Computed values

r2SCAN gives SrAu2Sn2 (P21/m) a D(E_F) of 0.39 per eV per atom.
r2SCAN+U gives RbFe(CO3)2 (R-3) an n-type DOS effective mass of 14 m_e, an electron effective density of states (Nc) at 300 K of 1.3e+21 cm⁻³, a splitting between the lowest CB and the next like-spin CB of 0.04 eV, a hole eff. mass of 5.1 m_e, a hole DOS mass m_dh of 7.5 m_e and an effective density of states in the valence band at 300 K of 5.2e+20 cm⁻³.
r2SCAN+rVV10 shifted to the HSE06 gap predicts that C26H18Cl2N2Pd (P-1) has a refractive index extrapolated to infinite wavelength of 1.98, an optical permittivity ε_opt of 3.94, a real refractive index (589 nm) of 2.15, a long-wavelength Δn of 0.629, a 589 nm birefringence of 0.801 and a threshold energy for direct absorption of 1 per micrometer of 2.57 eV.
r2SCAN predicts that BaRh6Sb4 (P-6m2) has an ε″ (interband, 0.5 eV) of 40, an ε″ (interband, 0.75 eV) of 24, an ε″ (interband, 1 eV) of 25, an ε″ (interband, 1.25 eV) of 25, an ε″ (interband, 1.5 eV) of 25 and an ε″ (interband, 2 eV) of 22.
r2SCAN shifted to the HSE06 gap predicts that LiSiF5 (C2/c) has a threshold energy for direct absorption of 1 per micrometer of 10.70 eV, a computed E_onset − E_g of 0.70 eV, a threshold energy for direct absorption of 10 per micrometer of 11.25 eV, a direct-transition absorption coefficient α(589 nm) of 0.00 per μm and an ideal solar cell efficiency for a 0.5 μm thick absorber with direct absorption only of 0.0 %.
r2SCAN+rVV10 gives La4As2P (Cmcm) a volume of 29.9 A^3/atom.
r2SCAN predicts that La2RuAg (P2/m) has an orbital-resolved DOS at E_F for La 5d (eV⁻¹ per La atom) of 0.62, an orbital-resolved DOS at E_F for La 4f (eV⁻¹ per La atom) of 0.077, an orbital-resolved DOS at E_F for Ru 4d (eV⁻¹ per Ru atom) of 0.41 and an orbital-resolved DOS at E_F for Ag 4d (eV⁻¹ per Ag atom) of 0.033.
r2SCAN+rVV10 gives V3WTe7Se (R3m) an elastic modulus c11 of 110 GPa, an elastic modulus c12 of 33.6 GPa, an elastic modulus c13 of 15.9 GPa, an elastic modulus c33 of 38.1 GPa, an elastic modulus c44 of 14.1 GPa and an elastic modulus c14 of 3.0 GPa.